formula & symmetry & case & theory & remark & result \\
\hline
NH$_{3}$-facilitated water attack on cluster-modeled WO$_{3}$ (WO$_{2}$(OH)-OWO$_{2}$OH) with W-O bond rupture in an aqueous medium & - & 1 M etchant, +3 explicit H2O, hydrolytic cleavage & r²SCAN-D4/SMD//B3LYP-D4 & this method missed its lab check; the vibrations don't confirm a saddle; the metal has fewer neighbors than in many solids, so may react far more easily than its film; the metal may hold too few waters; ωB97M-V's barriers on metals are below measured ones; forms with a further bridge, which can be much lower, were left out & Gibbs energy barrier at 25 °C (largest rise from the reactants or any minimum reached first) 43.2 kJ/mol; log10 of the Eyring rate per bond in s⁻¹ (25 °C, 1 mol/L of etchant) 5.2 \\
three-step thermal ALD of iridium on the Ir(111) surface with an Ir(hfacac)(CO)$_{2}$–O$_{2}$–CH$_{3}$OH pulse sequence & - & doses: 10 Pa for 2 s then 100 Pa for 10 s then 100 Pa for 10 s, with 5 s purges, hfac: hexafluoroacetylacetonate & a mean-field microkinetic model on rev-vdW-DF2 (worse than guessing on published processes) & this model missed its lab check; the model has no sink for the precursor's carbon, so any that stays limits growth; no sign that the precursor is stable; rests on which adsorbates are assumed to crowd each other; the precursor may go on decomposing, so the real window may end far lower; the film may be impure; near this end, the outcome rests on a by-product's vapour pressure, which is very unsure & highest temperature of the ALD window (scanned from 50 to 400 °C) 325 °C \\
the reaction CHOH* → COH* + H* on Al/Cu-terminated θ-CuAl2(101) & - & - & optB88-vdW//rev-vdW-DF2 & the same calculation in rev-vdW-DF2 missed its lab check & activation barrier from the adsorbed reactant 1.25 eV \\
GaF3(01-12) at its fivefold site & - & ligand transfer F* + BBr3 → Br* + BFBr2, which hands Br to a top Ga atom (originally bonded to 5 F), 2.01 nm² cell & RPBE//r²SCAN+rVV10 & not checked against measurements & adsorption energy before reaction (negative if bound) 0.08 eV; reaction energy (from the separated reactants to the separated products) -0.56 eV; reaction energy (from the separated reactants to the adsorbed products, before desorption) 0.14 eV; desorption energy of the gaseous product -0.70 eV \\
4H-SiC & #186 & B$_\text{C}$–S$_\text{C}$ complex, energetically preferred configuration in each charge state & HSE06 & not checked against measurements & transition level above valence band (0/-1) 3.01 eV; pressure coefficient of the transition level's height above the valence band (0/-1) 7 meV/GPa; pressure coefficient of the transition level's depth below the conduction band (0/-1) -4 meV/GPa \\
β-Ga$_{2}$O$_{3}$ & - & point defect Se$_\text{O}$, net charge +1, electron spin 1/2, host O site with 3 bonds to Ga averaging 1.91 Å, symmetry close to C1 & DD-PBE0 on HSE06 geometries & this charge is never the stable one & net spin on all the Ga atoms 0.05 electrons; net spin on all the O atoms 0.39 electrons; net spin on all the Se atoms 0.56 electrons \\
B1 MgO & - & point defect V$_\text{Mg}$, total magnetic moment 4 μB for q = +2 and 3 μB for q = +1 & r²SCAN & the spin is unsure; one charge would lose its carrier to a band; depends on the cell's size & mass-weighted displacement ΔQ between the charge states (+2/+1) 0.24 amu^½ Å; largest displacement of an atom between the charge states (+2/+1) 0.02 Å \\
interstitial H atom close to the interface between SiO$_{2}$ and Si(001) (model no. 2) & - & d = 1.1 Å into Si, interface 1, q = +1: bonded to 2 Si, q = -1: bonded to 1 Si, E$_{F}$ at VBM of Si, referenced to H$_{2}$ molecules & HISS & one site in one model; includes a wider rearrangement of the stack; its depth differs with its charge; not checked against measurements & formation energy (charge -1) 1.89 eV \\
bare tetragonal W2N(001), of the β-Mo2N type & - & ordered monolayer of the amine C4H11N (R-NH2 → RNH2*, R = butyl) & rev-vdW-DF2 & not checked against measurements; the uncoated surface has a lower, rebuilt form; a small difference, which magnifies errors & reaction energy per added molecule (on going from 3.64 to 5.46 per nm², negative if favourable) -1.4 eV \\
antipolar orthorhombic (Pbca) Hf0.5Zr0.5O2 with Cr on 12.5% of the cation sites and compensating vacancies on 3.12% of the O sites & - & stress-free, one quasi-random Hf14Zr14Cr4O62 cell & r²SCAN+rVV10 & not checked against measurements & shortest edge of the pseudocubic cell 5.008 Å; middle edge of the pseudocubic cell 5.030 Å; longest edge of the pseudocubic cell 5.191 Å \\
hexagonal La$_{2}$O$_{3}$ & #164 & point defect Sn$_\text{La}$, overall spin moment 0 μB when the defect charge is +1, 1 μB when it is 0, metastable arrangement when it is 0 & DD-r²SCAN & one charge is never the lowest (negative U); the carrier changes its orbital on the way; one vibration describes it poorly; the host also self-traps holes; such barriers missed their lab check, and real ones can be far lower & classical capture barrier from the configuration-coordinate curves (hole capture at charge 0) 1.24 eV \\
the gas-phase ligand exchange RhCl3 + Ga(CH3)3 → Rh(CH3)Cl2 + Ga(CH3)2Cl & - & - & CCSD(T)//ωB97X-D3(BJ) & not checked against measurements; a ground state's spin is unsure; its basis overbinds saddles with such heavy atoms, so the barrier is probably too low & transition-state enthalpy at 298 K (relative to the separated reactants, singlet path, step 2 of 2) -122.0 kJ/mol \\
zinc-blende GaAs & - & Si$_\text{As}$–V$_\text{As}$ complex, charge +1, spin 1/2, about Cs symmetry, nucleus: As with 4 Ga at 2.45 to 2.48 Å, 2.46 Å from the atom with the most spin, mean of 2 alike & HSE06 & this charge is never the stable one; the isotropic part lacks core polarization; in a test radical the isotropic part was over 25% off the all-electron value & isotropic ⁷⁵As hyperfine coupling a 28.9 MHz; axial ⁷⁵As hyperfine coupling b (A∥ = a + 2b) 13.0 MHz \\
tricarbonyl(1,3-cyclohexadiene)ruthenium adsorbed on bare Cu2O(111) & - & coverage 0.81 per nm², reacted: split into RuC3O3 (on Cu and O) and C6H8 (on Cu), 4 Ru-C bonds opened & r²SCAN+rVV10 & not checked against measurements; other products may be lower & reactive adsorption energy from the gas (negative if exothermic) -1.89 eV \\
Si$_{0.5}$Ge$_{0.5}$(100)-(2×1) with the single dangling bond of every dimer atom passivated by H & - & band of the symmetric Hf-N stretch of N bonded to two C and Hf (mixed with the rock of CH3 bonded to N; symmetric N-C stretch of CH3 bonded to N; one mode per cell) at the reacting site after the step Si-H* + Hf(NMe2)4 → Si-Hf(NMe2)3* + HNMe2, simulation cell of 1.2 nm² & PBEsol & one random arrangement of the alloy; the product may have lower forms & harmonic wavenumber 521 cm-1 \\
α-Al$_{2}$O$_{3}$ & - & point defect Au$_\text{Al}$, total magnetic moment 0 μB for q = +2 and 1 μB for q = +1 & HSE06 & such energies were too low in their lab check & vertical emission energy if radiative (electron capture at charge +2) 4.83 eV; vertical photoionization energy (electron release from charge +1) 7.58 eV; vertical emission energy if radiative (hole capture at charge +1) 0.53 eV; vertical photoionization energy (hole release from charge +2) 3.28 eV \\